First-principles data

ZrAg3Cs2F12 [R-3m, #166] / r²SCAN / atomic volume 19 Å³ per atom
LuSbO4 [P21/c, #14] / r²SCAN / mass density 8.22 g/cm³ / energy above the lowest-energy combination of other phases -65 meV per atom / cohesive energy Ec 5.64 eV/atom
Ba2PbTeO6 [R-3] / r²SCAN / net spin moment 0.0 Bohr magnetons per atom
Cr2Cu2O7Cl2 [C2/m, #12] / a learned potential / energy difference E_alt − E_crystal for the most stable alternative structure found by a search (both relaxed solely with a machine-learning potential) -18 meV per atom
FeCsO2 [Pnma, #62] / r²SCAN+U+rVV10 / ΔHf -1.8 eV/atom
Y3Gd2P4 [R-3m, #166] / r²SCAN / ΔHf -1.6 eV/atom
NiZrI6 [R3] / r²SCAN+rVV10 (remark: the magnetic order is undecided) / net spin moment 0.2 Bohr magnetons per atom
La2Co3Te [R-3m] / r²SCAN / atomic volume 25 Å³ per atom